1. NiPd₆Sn [P4/mmm]: PET-OMat-S (machine-learned potential) bulk modulus 155 GPa
2. Sc2AgCu2 [I4/mmm]: PET-MAD-S 1.6 (machine-learned potential) bulk modulus 88 GPa
3. AmAs [R-3m]: r2SCAN (remark: not the ground state; doubtful) bulk modulus 61 GPa
4. C₂NiSc [Amm2]: PBEsol bulk modulus 186 GPa